## intermetallic Ni2AuSn4 (space group R-3m), Zn incorporated on the Au sublattice, 1 in 4
PET-OMat-S (machine-learned potential) results
substitution energy: 0.4 eV

## SnSb2Te4 (space group R-3m), Ag incorporated on the Sn sublattice, 1 in 4
TPSS results
remark: doubtful: it includes the strain energy of another functional's geometry
substitution energy: 0.8 eV

## intermetallic Pd2Au2Al (space group I4/mmm), Zn incorporated on the Al sublattice, 1 in 5
r²SCAN+D3(BJ) results
substitution energy: 0.8 eV

## HgIn4P4S (space group R3m), Ge substituting for In (site 2 of 4), 1 in 16
LDA results
remark: doubtful: it includes the strain energy of another functional's geometry
substitution energy: 1.0 eV

## alpha-Pa, substitutional Zr dopant, 1 in 32
r²SCAN+rVV10 results
remark: doubtful: it includes the strain energy of another functional's geometry
substitution energy: 0.3 eV

## Nb5CrCN5 (space group Pm), Ta incorporated on the Nb sublattice (site 2 of 5), 1 in 10
HSE06 results
remark: not the ground state; doubtful: it includes the strain energy of another functional's geometry
substitution energy: 0.1 eV

## intermetallic MnFe5PtPd (space group Amm2), Ag incorporated on the Pd sublattice, 1 in 4
r²SCAN results
substitution energy: 1.4 eV

## rhenium silver fluoride (ReAgF6) (space group R-3), Mn incorporated on the Re sublattice, 1 in 4
GGA-PBEsol results
substitution energy: -1.1 eV

## titanium tungsten carbide (Ti2W2C3) (space group R3m), Nb incorporated on the Ti sublattice (3-fold site), 1 in 8
r²SCAN results
substitution energy: 0.3 eV

## intermetallic Ni10Sn3 (space group P6_3/m), In incorporated on the Sn sublattice, 1 in 6
LDA results
remark: doubtful: it includes the strain energy of another functional's geometry
substitution energy: 0.4 eV

## vanadium manganese cobalt silicide (V2Mn3CoSi2) (space group R3m), Pt incorporated on the Co sublattice, 1 in 4
SevenNet-l3i5 (machine-learned potential) results
substitution energy: 0.5 eV

## niobium tungsten silicide (NbW3Si8) (space group P4/mmm), Zn incorporated on the Si sublattice (site 4 of 4), 1 in 32
PET-OMAD-S (machine-learned potential) results
substitution energy: 1.2 eV

## Th3P4-type Hf3N4, Ni incorporated on the Hf sublattice, 1 in 12
r²SCAN results
substitution energy: 7.2 eV

## lanthanum aluminum silicide (LaAl3Si) (space group I4mm), In incorporated on the Al sublattice (5-fold site), 1 in 15
vdW-DF-cx results
remark: doubtful: it includes the strain energy of another functional's geometry
substitution energy: 0.4 eV

## Ba2CaTaO6 (space group C2/m), Na substituting for Ca, 1 in 4
HSE06 results
remark: doubtful: the cells may differ in a second way, such as a distortion that only some of them made, so their differences needn't come from the stated change
substitution energy: 5.7 eV

## potassium vanadium chloride (KVCl6) (space group F-43m), W incorporated on the vanadium sublattice, 1 in 4
LDA results
remark: doubtful
substitution energy: 0.4 eV

## sodium zirconium vanadium fluoride (NaZr2VF11) (space group C2/m), Cl incorporated on the F sublattice (site 4 of 5), 1 in 22
r²SCAN results
substitution energy: 2.6 eV

## A15 Mo3Sn (space group Pm-3n), Al substituting for Sn, 1 in 8
r²SCAN results
substitution energy: -1.3 eV

## CaOBr, Cl incorporated on the Br sublattice in a sheet, 1 in 8
HSE06 results
substitution energy: -0.5 eV

## ordered Ge0.5Si4.5C (space group Pmm2), Pb incorporated on the Si sublattice (site 2 of 9), 1 in 36
r²SCAN results
substitution energy: 2.2 eV

## intermetallic Ta2NbW5 (space group P-4m2), Sc incorporated on the Nb sublattice, 1 in 4
r²SCAN+SOC results
remark: doubtful: it includes the strain energy of another functional's geometry
substitution energy: 1.2 eV

## Y4C2Te (space group P2_1/m), I incorporated on the Te sublattice, 1 in 4
HSE06 results
substitution energy: 1.3 eV

## kesterite Cu2ZnGeS4 (space group I-4), Ir incorporated on the Zn sublattice, 1 in 4
MACE-MPA-0+D3(BJ) (machine-learned potential) results
substitution energy: 2.5 eV

## B11 TiAu, Mo incorporated on the Au sublattice, 1 in 16
r²SCAN results
substitution energy: 2.0 eV

## intermetallic Ta3W2Mo3 (space group R-3m), Sc incorporated on the Ta sublattice, 1 in 12
HSE06 results
substitution energy: 1.8 eV

## 1T-TiS2, Si incorporated on the Ti sublattice, 1 in 9
rVV10 results
substitution energy: 3.0 eV

## rutile GeO2 (space group P4_2/mnm), Pb incorporated on the Ge sublattice, 1 in 8
SOGGA results
substitution energy: 3.9 eV

## intermetallic La9ScSn2 (space group P4/mmm), In incorporated on the Sn sublattice, 1 in 4
TM results
remark: doubtful: it includes the strain energy of another functional's geometry
substitution energy: 0.8 eV

## GeSb2Te4 (space group R3m), Tl incorporated on the Ge sublattice, 1 in 4
rev-vdW-DF2 results
remark: doubtful: it includes the strain energy of another functional's geometry
substitution energy: 0.2 eV

## rubidium potassium sodium antimonide (RbKNaSb) (space group P-3m1), As incorporated on the Sb sublattice, 1 in 8
r²SCAN results
substitution energy: 0.4 eV

## La2Ni3Ga2 (space group P21/m), In substituting for Ga, 1 in 8
r²SCAN+SOC results
remark: doubtful: it includes the strain energy of another functional's geometry
substitution energy: 0.4 eV

## Ti2CSi (space group P63/mmc), Bi substituting for Si, 1 in 8
r²SCAN+rVV10 results
substitution energy: 1.4 eV